Crystal, Symmetry, System, Method, Remark, Result
KFe₂S₆, Fd3̄m, external pressure of 8 GPa, TPSS, not the ground state, density of states N(E) averaged over approximately EF ± 0.4 eV 0.672 states/eV per atom; spin polarisation in the vicinity of the Fermi level -19.85 %; maximum local spin moment 1.288 μB
WMoSe4, P-6m2, -1% biaxial strain in the (0001) plane, rev-vdW-DF2, -, directionally averaged hole effective mass (harmonic mean) 1.029 m₀; total energy per atom referenced to zero strain 2.973 meV atom⁻¹; average in-plane stress (σxx + σyy)/2 (tensile > 0) -2.262 GPa
CuTiSn, P6₃mc, -, DFT-r2SCAN, doubtful: it includes the strain energy of another functional's geometry, formation energy -0.2 eV per atom
InAl3O6, Cm, -, DFT-PBE, -, Debye temperature from elastic wave velocities 614.0 K